Calculated properties

r²SCAN predicts that orthorhombic Gd$_{2}$N$_{4}$U in Pbam has an electrons per atom (filled shells, Gd 5d) of 1.5, a band centre from the valence band top (filled shells, Gd 5d) of -2.50 eV, an electrons per atom (filled shells, Gd 4f) of 7.1, a band centre from the valence band top (filled shells, Gd 4f) of -3.69 eV, an electrons per atom (filled shells, U 6d) of 1.9 and a band centre from the valence band top (filled shells, U 6d) of -3.08 eV. r²SCAN gives BaSrBiNbO6 in P222, No. 16 an electrons per atom (filled shells, Ba 5p) of 5.9, a band centre from the valence band top (filled shells, Ba 5p) of -11.98 eV, an electrons per atom (filled shells, Bi 6s) of 1.7, a band centre from the valence band top (filled shells, Bi 6s) of -8.40 eV, an electrons per atom (filled shells, Bi 6p) of 1.3 and a band centre from the valence band top (filled shells, Bi 6p) of -4.59 eV.